{"formula": "NaCl-type TmN", "case": "600 K", "xc": "r2SCAN meta-GGA", "median mean free path of heat-carrying phonons [nm]": 15, "κ-weighted median phonon speed [km s⁻¹]": 3.0, "median lifetime of heat-carrying phonons [ps]": 5.8}
{"formula": "tetragonal Cu2InGaS4", "sg": "#82", "case": "300 K", "xc": "r2SCAN meta-GGA", "a-axis lattice thermal conductivity [W m-1 K-1]": 8.0, "κ_lat (b axis) [W m-1 K-1]": 8.0, "lattice thermal conductivity κl in the c direction [W m-1 K-1]": 7.4}
{"formula": "Eu2TiO5", "sg": "Pnma", "xc": "r2SCAN meta-GGA", "Eu phonon band center [1/cm]": 136, "Ti phonon band center [1/cm]": 354, "O phonon band center [1/cm]": 401}
{"formula": "triclinic Ti2O(PO4)2", "sg": "#2", "xc": "r2SCAN meta-GGA", "remark": "without LO-TO splitting", "highest Γ-point phonon frequency [1/cm]": 1204}